VTe2, sheet, on the lattice of MoTe2 / PBEsol / average nearest-neighbor distance: 2.672 Å / z_max − z_min of the atomic positions: 3.520 Å / average of the 6 shortest interatomic distances from the V site: 2.672 Å
Fe2CoPt (space group P-6m2), on the lattice of Fe2CoNi / PBEsol / average nearest-neighbor distance: 2.388 Å / average of the 12 shortest interatomic distances from the Pt site: 2.518 Å
hexagonal LaFeGe (space group No. 189), using the ScFeGe cell parameters / PBEsol / average nearest-neighbor distance: 2.544 Å / average of the 15 shortest interatomic distances from the La site: 2.996 Å
BaTiO3 (space group Pm-3m), on the lattice of BaSnO3 / PBE / average nearest-neighbor distance: 2.261 Å / average of the 6 shortest interatomic distances from the Ti site: 2.088 Å
AlPN₂, 2D slab, in-plane εxx = εyy = +1.6% / PBE / average nearest-neighbor distance: 1.740 Å / z_max − z_min of the atomic positions: 3.525 Å / d_min(P–first shell): 1.659 Å / maximum first-shell P–neighbour separation r_max: 1.797 Å
trigonal Ba₃CdV₂O₉ (space group No. 164), using the Ba₃CdTa₂O₉ cell parameters / PBE / average nearest-neighbor distance: 2.114 Å / average of the 6 shortest interatomic distances from the V site: 1.989 Å
tetragonal CsCuZrN₂ (space group No. 115), using the CsCuTiN₂ cell parameters / PBEsol / average nearest-neighbor distance: 2.249 Å / average of the 4 shortest interatomic distances from the Zr site: 2.080 Å
MgCaCl₄, 2D slab / PBEsol / average nearest-neighbor distance: 2.560 Å / z_max − z_min of the atomic positions: 2.929 Å / unit-cell parameter a: 3.817 Å / lattice constant b: 13.31 Å / average of the 6 shortest interatomic distances from the Ca site: 2.706 Å
cubic TaC (space group No. 225), using the ZrC cell parameters / PBEsol / average nearest-neighbor distance: 2.336 Å / average of the 6 shortest interatomic distances from the Ta site: 2.336 Å
rhombohedral Ru₂N (space group No. 166), +1.8% [0001]/[11̄00] shear strain / r2SCAN / average nearest-neighbor distance: 2.105 Å / d_min(Ru–first shell): 2.105 Å / maximum first-shell Ru–neighbour separation r_max: 2.131 Å
LiRuCd2 (space group Fm-3m), on the lattice of LiRuGa2 / PBE / average nearest-neighbor distance: 2.627 Å / average of the 8 shortest interatomic distances from the Cd site: 2.627 Å
MgGeN2 (space group P3m1), +1% biaxial strain in the (0001) plane, other dimensions held / PBEsol / average nearest-neighbor distance: 1.885 Å / maximum first-shell N–neighbour separation r_max: 2.160 Å
Ge2SbScTe5 (space group P3m1), +3.6% biaxial strain in the (0001) plane, other dimensions held / rVV10 / average nearest-neighbor distance: 3.007 Å / d_min(Te–first shell): 2.957 Å / maximum first-shell Te–neighbour separation r_max: 3.235 Å
tetragonal NaBa₄Bi₃O (space group No. 140), +3% axial strain along [001] at fixed cross-section / PBEsol / average nearest-neighbor distance: 2.900 Å / d_min(Ba–first shell): 2.560 Å / maximum first-shell Ba–neighbour separation r_max: 2.560 Å
trigonal YScTi₂O₆ (space group No. 164), using the YScAl₂O₆ cell parameters / PBE / average nearest-neighbor distance: 1.983 Å / average of the 5 shortest interatomic distances from the Ti site: 1.940 Å
CuBiSCl2 (space group Cmcm), -3% uniaxial strain along [010], other dimensions held / PBE / average nearest-neighbor distance: 2.555 Å / d_min(Bi–first shell): 2.719 Å / maximum first-shell Bi–neighbour separation r_max: 3.177 Å
GeS2, sheet, +1.6% biaxial strain in its plane / PBE / average nearest-neighbor distance: 2.276 Å / z_max − z_min of the atomic positions: 2.827 Å / d_min(S–first shell): 2.276 Å / maximum first-shell S–neighbour separation r_max: 2.276 Å
ZnCl2, sheet, -1% biaxial strain in its plane / PBE / average nearest-neighbor distance: 2.479 Å / z_max − z_min of the atomic positions: 2.772 Å / d_min(Zn–first shell): 2.479 Å / maximum first-shell Zn–neighbour separation r_max: 2.479 Å
tetragonal TiVO₄ (space group No. 119), +2.25% (110) biaxial strain, out-of-plane dimension fixed / PBEsol / average nearest-neighbor distance: 1.938 Å / d_min(V–first shell): 1.931 Å / maximum first-shell V–neighbour separation r_max: 1.944 Å
WSe2, sheet / PBE / average nearest-neighbor distance: 2.548 Å / z_max − z_min of the atomic positions: 3.361 Å / unit-cell parameter a: 3.318 Å / average of the 3 shortest interatomic distances from the Se site: 2.548 Å
rhombohedral YOF, +2.4% (0001) biaxial strain, out-of-plane dimension fixed / PBEsol / average nearest-neighbor distance: 2.303 Å / d_min(F–first shell): 2.431 Å / maximum first-shell F–neighbour separation r_max: 2.725 Å
SrSn3 (space group Pm-3m), on the lattice of SrPb3 / PBE / average nearest-neighbor distance: 3.569 Å / average of the 12 shortest interatomic distances from the Sn site: 3.569 Å
orthorhombic PtPdSi₂ (space group No. 31), using the PtNiSi₂ cell parameters / PBEsol / average nearest-neighbor distance: 2.381 Å / average of the 10 shortest interatomic distances from the Pd site: 2.573 Å
rhombohedral Na₆PBi (space group No. 166), +3.6% (0001) biaxial strain, out-of-plane dimension fixed / PBEsol / average nearest-neighbor distance: 3.065 Å / d_min(Na–first shell): 2.843 Å / maximum first-shell Na–neighbour separation r_max: 3.882 Å
monoclinic ZnP₂O₆ (space group No. 15), +2.25% [001]/[010] shear strain / PBE / average nearest-neighbor distance: 1.584 Å / d_min(P–first shell): 1.493 Å / maximum first-shell P–neighbour separation r_max: 1.617 Å
β-Ga₂O₃ (space group No. 12), +2.4% (001) biaxial strain, out-of-plane dimension fixed / PBEsol / average nearest-neighbor distance: 1.888 Å / d_min(O–first shell): 1.854 Å / maximum first-shell O–neighbour separation r_max: 2.120 Å
hexagonal RuAsBr (space group No. 187), using the MoAsBr cell parameters / rev-vdW-DF2 / average nearest-neighbor distance: 2.586 Å / average of the 6 shortest interatomic distances from the Ru site: 2.586 Å
TiNbGe4 (space group Amm2), on the lattice of TiNbSi4 / PBE / average nearest-neighbor distance: 2.547 Å / average Ge-site bond length (first coordination sphere): 2.610 Å
orthorhombic In₂AlAs₂Sb (space group No. 44), -3% axial strain along [001] at fixed cross-section / PBEsol / average nearest-neighbor distance: 2.575 Å / d_min(Sb–first shell): 2.624 Å / maximum first-shell Sb–neighbour separation r_max: 2.748 Å
FeI2 (space group P-3m1), +2% uniaxial strain along [11-20], other dimensions held / r²SCAN+rVV10 / average nearest-neighbor distance: 2.810 Å / d_min(I–first shell): 2.810 Å / maximum first-shell I–neighbour separation r_max: 2.837 Å
monoclinic ordered Sc₂Se₁.₅Te₁.₅ (space group No. 5), +2.4% [010]/[001] shear strain / PBEsol / average nearest-neighbor distance: 2.711 Å / d_min(Te–first shell): 2.827 Å / maximum first-shell Te–neighbour separation r_max: 2.946 Å
HfS₂, 2D slab, uniaxially strained in-plane by +3%, normal to a shortest lattice vector, remaining dimensions unchanged / PBEsol / average nearest-neighbor distance: 2.537 Å / z_max − z_min of the atomic positions: 2.850 Å / d_min(Hf–first shell): 2.537 Å / maximum first-shell Hf–neighbour separation r_max: 2.559 Å